First-principles data

Q: What does PBEsol+D3 give for MgAl2O4 spinel (Fd-3m, #227) ((001) biaxial strain, ε = -1.5%)?
A: The energy relative to the unstrained cell is 3.034 meV/atom and the mean in-plane stress, positive in tension is -3.498 GPa.

Q: What does DFT (LDA) give for graphite (C) (P6_3/mmc, #194) ((0001) biaxial strain, ε = +1%)?
A: The energy relative to the unstrained cell is 6.835 meV/atom and the mean in-plane stress, positive in tension is 12.33 GPa.

Q: What does DFT (r2SCAN) give for KTaO3 (Pm-3m, #221) ((001) biaxial strain, ε = -3%)?
A: The energy relative to the unstrained cell is 41.97 meV/atom and the mean in-plane stress, positive in tension is -18.48 GPa.

Q: What does rev-vdW-DF2 give for GeBi2Sb2Te7 (P3m1, #156) (+2% equibiaxial strain in (0001), other strain components zero)?
A: The energy relative to the unstrained cell is 7.162 meV/atom and the mean in-plane stress, positive in tension is 1.713 GPa.